DFT results

r2SCAN meta-GGA gives a Si dangling bond (backed by three Si) near the interface of SiO2 on Si(001) under 1.5% biaxial tension (in the silicon, 0.9 Å away from interface 2) (remark: one site in one model; one charge is only metastable; the same calculation in HSE06 failed its lab check) a +1/0 trap level above the silicon valence band edge of -0.41 eV and a 0/-1 trap level above the silicon valence band edge of 0.61 eV.

HSE06 hybrid DFT predicts that an O vacancy near the interface in HfO2/SiO2/Si(110) (1.6 Å into the amorphous SiO2 from interface 2, the first interface of SiO2 with HfO2, at a site bonded to 2 Si) (remark: one site in one model; a metastable level; not converged with the cell's size; this method missed its lab check) has a +2/+1 trap level above the silicon valence band edge of 0.51 eV, a depth of the (+2/+1) transition level below the Si conduction band edge of 0.62 eV, a thermodynamic transition level ε(+2/+1) relative to the valence band maximum of amorphous SiO2 of 4.16 eV, an Ec − E(+2/+1), amorphous SiO2 of 3.31 eV, a thermodynamic transition level ε(+2/+1) relative to the valence band maximum of amorphous HfO2 of 3.36 eV and an Ec − E(+2/+1), amorphous HfO2 of 2.20 eV.